formula	symmetry	method	remark	ω$_{max}$(Γ) [1/cm]	experiment
ZnAlVO$_{4}$	Imma	r²SCAN+U	without LO-TO splitting	712	-
Fe3O4	Cmcm	r²SCAN+U	without LO-TO splitting	617	Fe3O4 (magnetite, Fd-3m): highest zone-centre phonon = 668 cm⁻¹ (single crystal, A1g, highest of the Raman-active modes, polarized Raman)
La4NS3Cl3	P63mc	r2SCAN	without LO-TO splitting	472	-
MgBe$_{2}$Se$_{3}$	Cc	r2SCAN	without LO-TO splitting	507	-
NaTl$_{2}$CrF$_{6}$	Fm-3m	r²SCAN+U	without LO-TO splitting	528	-
Ca4IrO6	R-3c	r2SCAN	without LO-TO splitting	645	-
CaF2-type FeSi$_{2}$	-	r2SCAN	has imaginary modes; without LO-TO splitting	330	-
Li3Sr2TaN4	Pnnm	r2SCAN	without LO-TO splitting	826	-
Sr$_{2}$CrNbO$_{6}$	Fm-3m	r²SCAN+U	has imaginary modes; without LO-TO splitting	845	-
V$_{2}$SiO$_{5}$	Fddd	PBEsol+U	without LO-TO splitting	973	-
LuCuO$_{2}$	P6$_{3}$/mmc	r2SCAN	without LO-TO splitting	743	-
KZrSnF7	Pmna	r2SCAN	without LO-TO splitting	557	-
CaBiO$_{3}$	P2$_{1}$/c	r2SCAN	has imaginary modes; without LO-TO splitting	573	-
Er$_{3}$Cu$_{3}$Sb$_{4}$	I-43d	r2SCAN	without LO-TO splitting	214	-
CsLiSO4	Pnma	r2SCAN	has imaginary modes; without LO-TO splitting	1203	-
ZnCr$_{5}$Se$_{8}$	F-43m	r2SCAN	without LO-TO splitting	282	-
Zr2Se3S	Pmn21	r²SCAN+rVV10	without LO-TO splitting	311	-
ScAs3S6	P21/m	r²SCAN+rVV10	has imaginary modes; without LO-TO splitting	392	-
Tl$_{4}$SnTe$_{3}$	I4/mcm	r²SCAN+rVV10	has imaginary modes; without LO-TO splitting	105	-
Au$_{2}$GeS$_{3}$	Cmc2$_{1}$	r²SCAN+rVV10	without LO-TO splitting	417	-
V(BF$_{4}$)$_{2}$	C2/m	r²SCAN+U+rVV10	without LO-TO splitting	1225	-
Ni2PdF6	P-31m	r²SCAN+U	without LO-TO splitting	490	-
YSiSe3	P21/c	r2SCAN	has imaginary modes; without LO-TO splitting	559	-
MgZnTe$_{2}$	P-4m2	r²SCAN+rVV10	without LO-TO splitting	280	-